Computed values

Formula & Symmetry & Functional & Calculated band gap [eV] \\
\hline
CuAgCd4Ga2Se8 & Pm, monoclinic & DFT-r2SCAN & 0.67 \\